Q: What does WC give for the (0001) surface of trititanium aluminide (Ti3Al) in P63/mmc (4.6 Å film)?
A: The theoretical VBM–CBM gap is 0.00 eV.
In the lab, bulk Ti3Al (P63/mmc) shows a band gap of 0 eV (metallic, no gap).

Task: estimate the r2SCAN result for the (11-20) surface of Al4PBi2Sb in P3m1 (4.3 Å film).
Answer: electron affinity χ 3.57 eV

Q: What does PBEsol give for the (100) surface of Al6P3Sb2As in C2 (6.1 Å film)?
A: The E_vac − E_VBM is 5.22 eV.

Task: estimate the HSE06 result for rhombohedral LN in R3c.
Answer: theoretical VBM–CBM gap 4.97 eV
When it is measured, the band gap is 4.0 eV (approximate value).

Q: What does r2SCAN give for a neutral Nb-site vacancy in TaNbMoSi6 in P2 (36-atom cell)?
A: The mean density of states in a window of roughly ±0.4 eV centred on E_F is 0.280 states/eV per atom.

Task: estimate the PET-OMat-S (machine-learned potential) result for Mg3HgGe2Se8 in C2.
Answer: Hill shear modulus 15.14 GPa, E_VRH 38.57 GPa, maximum zone-centre vibrational frequency of the computational cell 290.2 cm⁻¹, ΔH_mix relative to Hg2GeSe4 (I-4) and Mg2GeSe4 (I-4) -0.211 meV atom⁻¹, Hill-averaged Poisson ratio 0.274 and polycrystalline longitudinal sound velocity 3.263 km s⁻¹

Q: What does LDA give for the (001) surface of yttrium orthoniobate (YNbO4) in P2/c (7.9 Å film)?
A: The electron affinity χ is 3.84 eV.

Task: estimate the PBE result for Hf3ZrO8 in I-42m.
Answer: average electron effective mass 0.88 m_e

Task: estimate the PBEsol result for In2GaSb2Bi in Imm2.
Answer: cell length a 4.558 angstrom, b 4.578 angstrom, c 19.20 angstrom, ρ 6.231 g/cc, mean nearest-neighbor separation 2.761 angstrom and closest atom–atom distance 2.698 angstrom

Q: What does WC give for the (110) surface of chalcopyrite copper gallium ditelluride (4.2 Å film)?
A: The electron affinity χ is 3.61 eV.

Q: What does PBE give for cobalt sulfoantimonide (CoSbS) in P213?
A: The heat of formation is -0.36 eV/atom.

Q: What does PET-OMAD-S (machine-learned potential) give for SrCdZnAs2 in P3m1?
A: The frequency of the lowest Γ-point optical mode (negative values denote imaginary frequencies) is 63.13 cm⁻¹.

Task: estimate the LDA result for a neutral Al vacancy in ScAl2N3 in Immm (30-atom cell) (remark: doubtful).
Answer: net magnetic moment of the simulation cell (spin only) 0.416 μB and maximum local spin moment 0.081 μB

Task: estimate the PBE result for a neutral C-site vacancy (next to 4 Ta and 2 Ti) in TaTiC2 in P4/mmm (32-atom cell, from the pure elements).
Answer: formation energy 0.69 eV

Q: What does PBEsol give for substitutional N on the C site (next to 6 Nb) in TiNbAlC in P-3m1 (12.5% N)?
A: The mean density of states in a window of roughly ±0.4 eV centred on E_F is 0.339 states/eV per atom.

Task: estimate the PBE result for the (100) surface of ZrVSi in P4/nmm (5.5 Å film).
Answer: mean nearest-neighbor separation 2.576 angstrom, slab thickness d between the centres of the outermost atoms 3.724 angstrom and closest atom–atom distance 2.499 angstrom

Q: What does r²SCAN+D3(BJ)-ATM give for Cs7K5In2As6 in Pm (remark: doubtful: it includes the strain energy of another functional's geometry)?
A: The ΔH_mix relative to Cs6InAs3 (P21/m) and K6InAs3 (P21/m) is 32.49 meV atom⁻¹.

Q: What does revPBE+D3(BJ) give for MgCd2Cl6 in P-31m?
A: The average electron effective mass is 0.43 m_e.

Q: What does PBE give for a 2D sheet of Sb8Se6TeS5 (remark: doubtful: it includes the strain energy of another functional's geometry)?
A: The heat of formation is -0.16 eV/atom.

Q: What does MACE-MPA-0 (machine-learned potential) give for the (11-20) surface of RuRh in R-3m (8.1 Å film)?
A: The γ_surf is 2.67 J/m^2.

Task: estimate the r2SCAN result for HfZrSn2Si4O16 in P-4m2 (remark: doubtful: it includes the strain energy of another functional's geometry).
Answer: ΔH_mix relative to HfSnSi2O8 (I-4m2) and ZrSnSi2O8 (I-4m2) 0.268 meV atom⁻¹

Task: estimate the LDA result for the (100) surface of Ni2GeSi in P21 (13.7 Å film).
Answer: work function Φ 4.72 eV

Q: What does r2SCAN give for a 2D sheet of In2AlGaSe4?
A: The theoretical VBM–CBM gap is 1.84 eV.

Task: estimate the LDA result for the (100) surface of CaMnBi2 in P4/nmm (4.6 Å film) (remark: not the ground state; doubtful: it includes the strain energy of another functional's geometry).
Answer: γ_surf 0.66 J/m^2